First-principles data

Compound  Space group  Functional  Remark  net magnetic moment μ [μB per atom]
Ni₈Sn₇SiB₁₆O₄₈  No. 148  r²SCAN+U  the magnetic order is undecided  0.00